Within r2SCAN+rVV10, La4InSbN (Cmcm) is found to have a shortest La–N bond length of 2.49 Å, a shortest La–Sb bond length of 3.28 Å and a shortest La–In bond length of 3.30 Å.

Rb3BiNp2O9 (P-3m1) was studied in DFT (r2SCAN), where its shortest Np–O bond length equals 2.02 Å, its shortest Bi–O bond length equals 2.34 Å and its shortest Rb–O bond length equals 3.04 Å.

Within r2SCAN+rVV10, La6CuSe5 (C2/m) is found to have a shortest La–Cu bond length of 3.00 Å and a shortest La–Se bond length of 3.04 Å.

Within DFT (r2SCAN), monoclinic LiEuTbS3 (C2/m) is found to have a shortest Li–S bond length of 2.47 Å, a shortest Tb–S bond length of 2.72 Å and a shortest Eu–S bond length of 2.94 Å.

Within r2SCAN+rVV10, orthorhombic K2Al2Si3S10 (Fdd2) is found to have a shortest Si–S bond length of 2.10 Å, a shortest Al–S bond length of 2.24 Å and a shortest K–S bond length of 3.26 Å.

Within DFT (r2SCAN), rhombohedral Pu2Al3Ge (R-3m) is found to have a closest Al–Al contact distance of 2.74 Å, a shortest Al–Ge bond length of 2.77 Å and a shortest Pu–Al bond length of 3.22 Å.

Within DFT (r2SCAN), orthorhombic Mo4N3 (Imm2) is found to have a shortest Mo–N bond length of 2.14 Å.

tetragonal Ti2Pd9Ag (P4/mmm) was studied in DFT (r2SCAN), where its shortest Ti–Pd bond length equals 2.66 Å, its closest Pd–Pd contact distance equals 2.73 Å and its shortest Pd–Ag bond length equals 2.77 Å.

Within r2SCAN+rVV10, orthorhombic GePTe (Pnna) is found to have a closest P–P contact distance of 2.22 Å, a shortest Ge–P bond length of 2.35 Å and a shortest Ge–Te bond length of 2.56 Å.

Within r2SCAN+U, Mn2TiSnO6 (R3) is found to have a shortest Ti–O bond length of 1.92 Å, a shortest Sn–O bond length of 2.02 Å and a shortest Mn–O bond length of 2.09 Å.

monoclinic Sr2Zn2Ga (C2/m) was studied in DFT (r2SCAN), where its closest Zn–Zn contact distance equals 2.57 Å, its shortest Zn–Ga bond length equals 2.64 Å and its shortest Sr–Zn bond length equals 3.20 Å.

Within DFT (r2SCAN), orthorhombic CrNi2Si3 (Pmc21) is found to have a shortest Ni–Si bond length of 2.24 Å and a shortest Cr–Si bond length of 2.37 Å.

rhombohedral In6ReO12 (R-3) was studied in DFT (r2SCAN), where its shortest Re–O bond length equals 1.92 Å and its shortest In–O bond length equals 2.08 Å.

Rb4ZnBi2 (R-3m) was studied in r2SCAN+rVV10, where its shortest Zn–Bi bond length equals 2.54 Å, its shortest Rb–Bi bond length equals 3.69 Å and its shortest Rb–Zn bond length equals 3.82 Å.

Within DFT (r2SCAN), orthorhombic BaMg10Zn2 (Fmmm) is found to have a shortest Mg–Zn bond length of 2.86 Å, a closest Mg–Mg contact distance of 2.88 Å and a shortest Ba–Mg bond length of 3.64 Å.

Within DFT (r2SCAN), La3Cu2Ga9 (Immm) is found to have a shortest Cu–Ga bond length of 2.50 Å, a closest Ga–Ga contact distance of 2.62 Å and a shortest La–Ga bond length of 3.17 Å.

tetragonal SrMnCl4 (I41/amd) was studied in r2SCAN+U+rVV10, where its shortest Mn–Cl bond length equals 2.35 Å and its shortest Sr–Cl bond length equals 2.92 Å.

Within r2SCAN+U, RbFeInF6 (C2) is found to have a shortest Fe–F bond length of 2.07 Å, a shortest In–F bond length of 2.08 Å and a shortest Rb–F bond length of 2.82 Å.

Within DFT (r2SCAN), Sc2CoGa (Fm-3m) is found to have a shortest Sc–Co bond length of 2.83 Å and a shortest Sc–Ga bond length of 2.83 Å.

cubic AgIr2S4 (Fd-3m) was studied in DFT (r2SCAN), where its shortest Ir–S bond length equals 2.38 Å and its shortest Ag–S bond length equals 2.48 Å.

Tl2CaPaTe4 (P2/m) was studied in r2SCAN+rVV10, where its shortest Pa–Te bond length equals 3.05 Å, its shortest Ca–Te bond length equals 3.16 Å and its shortest Tl–Te bond length equals 3.39 Å.

Within DFT (r2SCAN), monoclinic LaCuAu11 (C2/m) is found to have a shortest Cu–Au bond length of 2.66 Å, a closest Au–Au contact distance of 2.75 Å and a shortest La–Au bond length of 3.25 Å.

Within DFT (r2SCAN), rhombohedral Li3SrCrN3 (R-3) is found to have a shortest Cr–N bond length of 1.76 Å, a shortest Li–N bond length of 2.07 Å and a shortest Sr–N bond length of 2.63 Å.

orthorhombic CuSb2 (Pnnm) was studied in DFT (r2SCAN), where its shortest Cu–Sb bond length equals 2.63 Å.